DFT results

| Crystal | Space group | System | Theory | Volume per atom [Å³/atom] |
|---|---|---|---|---|
| RhPt5 | #65 | +3% isotropic strain within the (010) plane | HSE06 | 15.0 |
| VTa2NbC4 | #47 | - | PBEsol | 10.5 |